Computed values

With DFT (r2SCAN), we obtain for a periodically ordered alloy containing 1 Mg_W per 16 W lattice sites in W (Im-3m) (W15Mg (Pm-3m), neutral cell) (remark: good to about 1 Å³) a volume difference from the pure host crystal per magnesium atom of 0.2 Å3.